Simulation summary

| Formula | Space group | Method | Result |
|---|---|---|---|
| Sr2CoGe2 | C2/m | r²SCAN | magnetic moment per atom 0.0 μB/atom |
| RbKGeSeS2 | C2/m | r2SCAN+rVV10 | occupation n_4p per Rb atom 6.0; VBM-referenced center of mass of the occupied Rb 4p partial DOS -10.03 eV; occupation n_3p per K atom 6.0; VBM-referenced center of mass of the occupied K 3p partial DOS -12.92 eV; occupation n_4s per Ge atom 1.2; VBM-referenced center of mass of the occupied Ge 4s partial DOS -9.52 eV |
| C16H18Se2 | P-1 | r2SCAN+rVV10 | hole effective mass at 15 degrees from the direction perpendicular to the ab plane 3.6 m0; hole effective mass at 20 degrees from the crystallographic a direction 12 m0; effective mass of holes at 15° to the b-axis 15 m0 |
| CuAuSi2 | P2/m | r²SCAN | interband imaginary permittivity ε″ at 3 eV 15; interband imaginary permittivity ε″ at 5 eV 8.8 |